Calculated properties

F solutes at the symmetric Σ11 (113)[1-10] tilt boundary in fcc Rh, 1.19 solute atoms/nm² by PBEsol (remark: the same calculation in r2SCAN missed its lab check) -> segregation energy from its most stable site in bulk Rh (negative if bound) (most stable site) -0.80 eV